Calculated properties

ordered BaSn₀.₂₅Ge₀.₇₅O₃ (P1) by r2SCAN+D3(BJ)-ATM (remark: doubtful: it includes the strain energy of another functional's geometry) -> energy of mixing from BaGeO3 and BaSnO3 in the P212121 structure 15.72 meV/atom